Calculated properties

[DFT-PBEsol] monoclinic ZrO2: shortest center-to-vertex distance in the Zr coordination polyhedron = 2.052 angstrom, longest Zr–neighbour distance in the first coordination sphere = 2.251 angstrom